Computed values

- Sn₃Ta₄O₁₃ (R3m): r2SCAN D_calc 7.18 g cm⁻³, signed distance to the hull of all other phases (positive above) 2 meV atom⁻¹, atomization energy per atom 6.50 eV per atom
- Hf₆Os₅Hg (P4/mmm): PBEsol D_calc 17.69 g cm⁻³, electronic density of states at the Fermi level N(E_F) 0.40 per eV per atom